DFT results

| Crystal | Symmetry | Case | Theory | Remark | Result |
|---|---|---|---|---|---|
| CSi₉ | No. 119 | - | PBEsol | - | formation enthalpy 0.16 eV per atom |
| Ta5W2C7 | R-3m | - | PET-OMat-S (machine-learned potential) | - | volume 11.0 Å^3/atom |
| Sc₂F₃Cl₃ | No. 187 | - | r2SCAN+rVV10 | doubtful | harmonic mean of the directional hole effective masses 2.059 m0 |
| SnSiO₄ | No. 109 | - | LDA | - | formation enthalpy -2.47 eV per atom |
| IrRu₃ | No. 25 | (001) plane strained biaxially by +4.5% | PET-OMat-S (machine-learned potential) | - | total energy per atom referenced to zero strain 100.5 meV per atom; average in-plane normal stress (+ tensile, − compressive) 23.62 GPa |
| Al₂Hf₃Ba₃N₂ | No. 115 | - | PBE | - | electronic DOS in a window of about ±0.2 eV centered on the Fermi energy 0.678 states/eV per atom |
| GeTi₂O₆ | No. 5 | - | PBEsol | doubtful | volume 17.1 Å^3/atom |
| NiAuPtFe | No. 47 | - | WC | - | electronic DOS in a window of about ±0.4 eV centered on the Fermi energy 0.969 states/eV per atom; largest atomic spin magnetic moment 3.131 μ_B |
| PdFe₂ | No. 139 | - | MACE-MPA-0 (machine-learned potential) | - | lowest zone-center optical phonon frequency (negative if imaginary) 124.6 cm⁻¹ |
| NbKCl₆ | No. 216 | - | PBE+D3(BJ) | - | compression modulus 12 GPa |
| MoTi₄N₅ | No. 166 | biaxially strained by +2% in the (0001) plane, cell otherwise fixed | PBE | - | average in-plane normal stress (+ tensile, − compressive) 12.05 GPa |
| ScBiSb2Se2Te4 | - | sheet, +3% uniaxial strain along a shortest lattice vector, other dimensions held | PBE | doubtful | ionization potential (IP) 5.52 eV |